| Crystal | Symmetry | Method | Remark | Mixing energy relative to AgF and KF in the P63/mmc structure [meV/atom] |
|---|---|---|---|---|
| K3Ag5F8 | Amm2 | optPBE-vdW | doubtful: it includes the strain energy of another functional's geometry | 22.25 |
| KAgF2 | Pmma | DFT (PBEsol) | doubtful: the cell and its end members may not have kept one structure | 49.42 |